Calculated properties

amorphous SiBCN with 8 at.% H (Si28B24N54C8H10 model), reaction B-C + H2 → B-H + H-C of one molecule with one B-C bond, at one 1.61 Å bond picked as typical, with the attacked B bonded to 2 N and 1 C, and the leaving C to 1 B and 3 Si at angles of 102°, 110° and 132° to the bond
functional: PBE0-D3(BJ) on r²SCAN+rVV10 geometries
remark: the glass is a bond-switching model; this glass's gap and easiest reactions may be those of defects
calculated HOMO–LUMO gap at Γ of the initial molecule-free cell: 4.30 eV
calculated Γ-point electronic gap of the cell in the initial state (molecule in place, not yet reacted): 4.29 eV
calculated E_LUMO − E_HOMO at Γ for the TS cell: 4.27 eV
calculated cell bandgap at the Γ point after the reaction: 4.30 eV